Computed values

According to LDA, a 5-layer stack of BN in Ab Ca Ab Ba Ac stacking (atomic planes listed from the bottom, A/B/C for anions and a/b/c for cations) (remark: not checked against measurements) has a V_2 − V_1 (mean electrostatic potential at each layer's atoms, layers numbered from the bottom) of -126.4 mV, a V_3 − V_2 (mean electrostatic potential at each layer's atoms, layers numbered from the bottom) of 140.6 mV, a V_4 − V_3 (mean electrostatic potential at each layer's atoms, layers numbered from the bottom) of 7.0 mV and a V_5 − V_4 (mean electrostatic potential at each layer's atoms, layers numbered from the bottom) of 129.3 mV.

According to r²SCAN molecular dynamics, the N primary knock-on atom (PKA) in hexagonal AlN (aluminium nitride) [P6_3mc] (hexagonal wurtzite lattice, struck atom bound to 4 aluminum atoms, cell of 192 atoms at 0 K, knocked in the [-0.79 -0.21 1 -0.34] direction, 40° from heading straight for a bonded atom, initial line of flight missing the aluminum atom 1.5 Å ahead by 1.2 Å) (remark: not checked against measurements) has a stored energy of the relaxed damage for a recoil energy of 29.7 eV of 9.41 eV.

According to HISS, substitutional As on the O site in alpha-quartz silicon dioxide (net magnetization 0 μB (q = +1), 1 μB (q = 0)) (remark: the spin is unsure; a lower state was found; such barriers missed their lab check, and real ones can be far lower) has a ΔE_b for hole capture, q = 0 (classical, from potential energy curves along the configuration coordinate) of 1.50 eV and a hole capture barrier from Marcus theory (initial charge state 0) of 0.99 eV.

According to ωB97M-V//ωB97X-D3(BJ), the gas-phase dissociative electron attachment e⁻ + In(allyl)Me2 → In(allyl)Me⁻ + CH3 (remark: not checked against measurements; a structure keeps a stray imaginary mode) has a thermodynamic threshold (T = 0 K) of 1.09 eV.